DFT results

Sc2HfNbGe2 in P-4m2 by DFT (PBEsol) → frequency of the lowest Γ-point optical mode (negative values denote imaginary frequencies) 119.0 cm-1